{"formula": "intermetallic Ti₂W₅", "sg": "C2/m", "case": "ε_[010] = +0.8%, uniaxial", "xc": "r2SCAN", "length of lattice vector a [Å]": 10.01, "lattice constant b [Å]": 3.199, "c-axis lattice parameter [Å]": 7.084, "ρ_calc [g cm⁻³]": 15.01, "mean NN distance [Å]": 2.715, "shortest center-to-vertex distance in the Ti coordination polyhedron [Å]": 2.747}
{"formula": "MgP₂O₆", "sg": "P-31m", "case": "keeping the MgAs₂O₆ lattice", "xc": "PBEsol", "theoretical smallest direct gap [eV]": 3.685}
{"formula": "RhPdNi₂Ge₂ (rhodium palladium nickel germanide)", "sg": "P4mm", "xc": "MACE-MPA-0 (machine-learned potential)", "ΔH_f [eV per atom]": -0.4}
{"formula": "Ag₂Ga₂SeTe₃", "sg": "Fmm2", "xc": "LDA", "remark": "doubtful: it includes the strain energy of another functional's geometry", "ΔH_f [eV per atom]": -0.1}